r2SCAN+U run on Ta₂V₀.₆₆₇Mg₀.₃₃₃O₆ (P4₂/mnm, tetragonal), chemically disordered alloy finished: average vanadium–oxygen nearest-neighbour (NN) separation = 2.12 Å, average magnesium–oxygen nearest-neighbour (NN) separation = 2.10 Å
DFT-r2SCAN run on Ag0.25Cu1.75CdSiS4 (Pmn21), random alloy finished: average silver–sulfur nearest-neighbour (NN) separation = 2.50 Å, average copper–sulfur nearest-neighbour (NN) separation = 2.31 Å